DFT results

Y3ScPt4Ag4 [Cm]
functional: r2SCAN
mean atomic volume: 19.8 Å³/atom

Y4AlS3 [Cmmm], phosphorus atom occupying a sulfur lattice site (site 2 of 2), 1 in 12
functional: PBEsol
DOS near EF (about ±0.4 eV): 0.373 states/eV per atom